DFT results

Calculations on HfRh2Ni in P4/mmm with MACE-MPA-0 (machine-learned potential) yield an E_form of -0.71 eV/atom.
With SOGGA11-X, we obtain for CdHg2Te3 in Cmc2_1, orthorhombic a theoretical Eg (direct) of 1.973 eV.
With r²SCAN, we obtain for BCu2GaS4 in I-4, tetragonal an E_form of -0.59 eV/atom.
Calculations on Cl4Sr in P-1, triclinic with r2SCAN+D3(BJ)-ATM yield an ε(0) of 9.0.
Calculations on K2NiF4-type F4MgRb2 in I4/mmm, tetragonal with PBE0 yield a volume of 16.5 Å³/atom.
With PET-OMAD-S+D3(BJ) (machine-learned potential), we obtain for SiTe in Cmc21 (-3% biaxial strain in the (010) plane) (remark: doubtful: it relaxed to a cell whose proportions differ from the given one's by over 8%) an energy difference ΔE with respect to the unstrained lattice of 10.73 meV atom⁻¹ and an average of the two in-plane principal stresses (tension taken as positive) of -2.503 GPa.
With optB88-vdW, we obtain for AlB2-type Si2Y (remark: without LO-TO splitting) a top zone-centre optical mode of 377 cm⁻¹.
Calculations on Si8TiW3 in Pmmm, orthorhombic with GGA-PBEsol yield a density of states N(E) averaged over approximately EF ± 0.4 eV of 0.243 states/eV per atom, a GH of 172.7 GPa, a Young's modulus (Voigt–Reuss–Hill average) of 406.2 GPa, a Hill-averaged Poisson ratio of 0.176, a longitudinal sound speed in the polycrystalline material of 7.198 km s⁻¹ and a polycrystalline transverse sound velocity of 4.515 km s⁻¹.
Calculations on ordered Ga2S2Te0.5Se0.5 in Imm2, orthorhombic with vdW-DF3-opt1 (remark: doubtful) yield a mh* (harmonic average over directions) of 0.582 m0.
Calculations on Ag2BInSe4 in I-4, tetragonal with HSE yield a theoretical Eg (direct) of 1.686 eV.
Calculations on Sc2Rh2Zn in Immm with optB88-vdW yield a density of states N(E) averaged over approximately EF ± 0.2 eV of 0.561 states/eV per atom.
With HSE, we obtain for AlMnOs in P4/nmm, tetragonal a density of states N(E) averaged over approximately EF ± 0.2 eV of 0.469 states/eV per atom.